{"compound": "SiH3Cl* → SiH3* + Cl* step on a NiSi(111) slab with Ni/Si termination and 1.9 Me-amd per nm² already adsorbed", "system": "1.54 nm² cell, Me-amd: N,N'-dimethylacetamidinate", "method": "RPBE//rev-vdW-DF2", "remark": "the layer rearranges into a higher form than its reference, and a lower one may exist; the saddle has no imaginary mode on a rigid slab; the search may have missed a lower arrangement of the layer; a lower path, on which other bonds change too, may exist; the barrier may be too low, as DFT didn't follow the whole path; getting through the layer probably has a higher barrier", "reverse barrier height, E_b,rev, from products at infinite separation on the surface [eV]": 2.34}
{"compound": "fragmentation of adsorbed Si3H8 into adsorbed SiH3SiH2SiH2 and one hydrogen adatom on the Si-terminated (112) face of tetragonal WSi2 with silicon predeposited at an areal density of 9.6 atoms/nm²", "system": "1.24 nm² cell", "method": "rev-vdW-DF2", "remark": "this method missed its lab check on clean surfaces' barriers; the surface itself rearranges", "reverse barrier height, E_b,rev, from products at infinite separation on the surface [eV]": 1.26}
{"compound": "surface reaction HCOOH_ads → COOH_ads + H_ads on Rh(211) with 9.4 × 10¹⁴ cm⁻² of preadsorbed CO", "system": "1.07 nm² cell", "method": "RPBE//rev-vdW-DF2", "remark": "the layer rearranges into a higher form than its reference, and a lower one may exist; the barrier may be too high, as the path starts above the reactants' lowest state", "reverse barrier height, E_b,rev, from products at infinite separation on the surface [eV]": 0.61}
{"compound": "elementary step SiH2I2* → SiH2I* + I* on δ-phase Ni2Si(100) in the b < a < c axis setting (Ni termination) with Cl pre-adsorbed at 5.7 per nm²", "system": "1.05 nm² cell", "method": "RPBE//rev-vdW-DF2", "reverse barrier height, E_b,rev, from products at infinite separation on the surface [eV]": 1.42, "saddle-point energy with respect to the gaseous reactant [eV]": 0.47, "transition-state destabilization relative to the clean surface, both energies referenced to the gas (positive = less stable) [eV]": 1.55}
{"compound": "surface reaction CH3CH2I_ads → CH3CHI_ads + H_ads on Ir(111) with 7.8 × 10¹⁴ cm⁻² of preadsorbed CO", "system": "1.03 nm² cell", "method": "optB88-vdW//rev-vdW-DF2", "remark": "the same calculation in rev-vdW-DF2 missed its lab check on clean surfaces' barriers; the layer rearranges into a higher form than its reference, and a lower one may exist; an adsorbed state may be short-lived; the barrier may be too high, as the path starts above the reactants' lowest state", "reverse barrier height, E_b,rev, from products at infinite separation on the surface [eV]": 1.10}
{"compound": "cleavage of SiH2Cl2* into SiH2Cl* and Cl* on CsCl-structured RuSi(110) with Ru/Si termination and 14.4 preadsorbed Si per nm²", "system": "0.97 nm² cell", "method": "r²SCAN+rVV10//rev-vdW-DF2", "remark": "the same calculation in rev-vdW-DF2 missed its lab check on clean surfaces' barriers; the surface itself rearranges", "reverse barrier height, E_b,rev, from products at infinite separation on the surface [eV]": 1.38}
{"compound": "SiHI2* → SiI2* + H* on O-precovered, Si-terminated Mo3Si(110) (5.9 O/nm²)", "system": "1.35 nm² cell", "method": "RPBE//rev-vdW-DF2", "remark": "the layer rearranges into a higher form than its reference, and a lower one may exist; an adsorbed state may be short-lived", "reverse barrier height, E_b,rev, from products at infinite separation on the surface [eV]": 0.38}
{"compound": "dissociation of adsorbed SiHCl3 into SiHCl2* and Cl* on the Co/Si-terminated (100) surface of CoSi at a Cl precoverage of 8.5 nm⁻²", "system": "1.17 nm² cell", "method": "optB88-vdW//rev-vdW-DF2", "remark": "the same calculation in rev-vdW-DF2 missed its lab check on clean surfaces' barriers; the surface itself rearranges; the layer rearranges into a higher form than its reference, and a lower one may exist; the saddle has no imaginary mode on a rigid slab", "reverse barrier height, E_b,rev, from products at infinite separation on the surface [eV]": 0.92}
{"compound": "*BH3 → *BH2 + *H on Ru(0001) predosed with fluorine to 11.8 atoms nm⁻²", "system": "1.02 nm² cell", "method": "optB88-vdW//rev-vdW-DF2", "remark": "the same calculation in rev-vdW-DF2 missed its lab check on clean surfaces' barriers; the barrier may be too high, as the path starts above the reactants' lowest state", "reverse barrier height, E_b,rev, from products at infinite separation on the surface [eV]": 0.84}
{"compound": "surface reaction CH3CH2I_ads → C2H5_ads + I_ads on Mo(110) with 4.5 × 10¹⁴ cm⁻² of preadsorbed N(CH3)2", "system": "1.12 nm² cell", "method": "r²SCAN+rVV10//rev-vdW-DF2", "remark": "the same calculation in rev-vdW-DF2 missed its lab check on clean surfaces' barriers; the layer rearranges into a higher form than its reference, and a lower one may exist; the barrier may be too low, as DFT didn't follow the whole path; the top lies below the separated reactants or products", "reverse barrier height, E_b,rev, from products at infinite separation on the surface [eV]": 1.85}